compound  space group  case  method  result
monoclinic CsRbThSrS4  P2/m  -  HSE06  formation energy per atom -1.97 eV atom⁻¹
monoclinic Cs3Rb5S4 (cesium rubidium sulfide)  Pm  -  r²SCANh  calculated bandgap energy 3.04 eV
orthorhombic MgScTiCSn  Pmmm  -  HSE06  V/N 16.7 Å3/atom
hexagonal NaIF2  P63/mmc  -  TM  formation energy per atom -1.86 eV atom⁻¹
1T-ZrS2  -  -  r²SCAN+D3(BJ)  V/N 22.7 Å3/atom
tetragonal Si5C3Ge2  I-4m2  ε_biax = +1.6% in the (001) plane  optB88-vdW  density of states within about 0.2 eV of the Fermi energy 0.155 states/eV per atom
TiRu3C  Pm-3m  -  PBEsol  V/N 12.6 Å3/atom
Mg2Ag2Ga2Se3S3  P1  -  PBEsol  speed of sound (longitudinal, polycrystalline) 4.286 km s⁻¹; polycrystalline transverse sound velocity 1.941 km s⁻¹; Debye temperature from elastic constants 228.5 K